Computed values

Crystal, Symmetry, System, Method, Remark, Frequency of the lowest Γ-point optical mode (negative values denote imaginary frequencies) [cm-1]
C13H16Ru, P-1, 6 GPa, r²SCAN+D3(BJ), -, 67.21
TaW2Rh, Fm-3m, -, PET-OMat-S (machine-learned potential), -, 77.93
BaCaSb, P4/nmm, -, r²SCAN, -, 44.36
LiO2Cl, Cmcm, -, vdW-DF2, -, 55.22
Ta4Au, Fmmm, -, EAM (force field), doubtful: it relaxed to a cell whose proportions differ from the given one's by over 8%, 29.82
ordered ZnVSe1.5S1.5, Pm, -, MACE-MPA-0 (machine-learned potential), -, 48.03
Mg3CuO4, Cmmm, -, MACE-MPA-0 (machine-learned potential), -, 117.2
Tl4IrS4, C2/m, -, GGA-PBEsol, -, 27.18
L10 NiFe, P4/mmm, +0.75% uniaxial strain along [110], r²SCAN, -, 209.3
CS2, P42/mnm, "+2.25% (001) biaxial strain, out-of-plane dimension fixed", rVV10, -, 54.15
Ba2CaMgCd2Sb2As2, Cm, -, PET-MAD-S 1.6 (machine-learned potential), -, 54.41
Zr6AuSn, Pm-3, -, GGA-PBEsol, -, 93.04
Ca7Sb3O2, I4/mmm, -, HSE, -, 59.29
TcCuF6, R-3, -, PET-MAD-S 1.6 (machine-learned potential), -, 108.8
LaCdGa2Al4, P4/mmm, -, GGA-PBEsol, -, 43.20
LaGa2, P6/mmm, -1% uniaxial strain parallel to [1-100], r²SCAN, -, 59.85